Computed values

CsYHgSe3 [Cmcm], (110) surface, 4.1 Å film | DFT-PBEsol | surface energy: 0.47 J/m²
La<sub>4</sub>Ag<sub>8</sub>Mg<sub>3</sub>In [Pm-3m, cubic] | PET-MAD-S 1.6 (machine-learned potential) | cell volume per atom: 23.5 Å³/atom
Ni, film with its surfaces parallel to the (0001) planes, about 12 Å thick, with Cu for the outermost Ni | DFT-PBEsol | net magnetic moment μ: 0.34 μ_B/atom
TiSiO<sub>4</sub> [P2, monoclinic], F atom occupying an O lattice site (FO) (site 2 of 6), 1 in 24 | DFT-PBEsol | lattice parameter a: 5.846 angstrom | length of lattice vector b: 5.340 angstrom | c lattice constant: 9.263 angstrom | average bond length at the dopant site (2 nearest neighbors): 1.928 angstrom | ΔV/V (per-atom volumes): 0.983 %
Ga<sub>2</sub>Al<sub>2</sub>GeO<sub>8</sub> [C2/m, monoclinic], neutral O-site vacancy (VO) (next to 1 Ga and 2 Ge), 26-atom cell, from the pure elements | DFT-r2SCAN (remark: doubtful: it includes the strain energy of another functional's geometry) | defect formation energy: 4.59 eV
1T-SnSe<sub>2</sub>, atomically thin sheet, 1 layer | rev-vdW-DF2 | heat of formation: -0.26 eV atom⁻¹
PbCdTe2 [P63mc], sheet, 1 layer | rVV10 | cleaving energy: 0.82 J/m²
Ge<sub>2</sub>SbGaTe<sub>5</sub> [P3m1, trigonal] | rev-vdW-DF2 | electronic DOS in a window of about ±0.4 eV centered on the Fermi energy: 0.338 states/eV per atom
IrPdGe [P4/nmm, tetragonal], neutral Pd on the Ir site (PdIr), 24-atom cell | RPBE | electronic DOS in a window of about ±0.4 eV centered on the Fermi energy: 0.581 states/eV per atom
(010)-oriented monoclinic NaOH surface, 11.8 Å film | DFT-r2SCAN | calculated lowest direct band-gap energy E<sub>dir</sub>: 3.328 eV
(11-20)-oriented Ti<sub>2</sub>AlN surface [P6<sub>3</sub>/mmc, hexagonal], 4.5 Å film | DFT-r2SCAN | electron work function: 3.70 eV
(100)-oriented B-phase VO<sub>2</sub> surface, 11.5 Å film | MACE-MPA-0 (machine-learned potential) | surface energy: 0.74 J/m²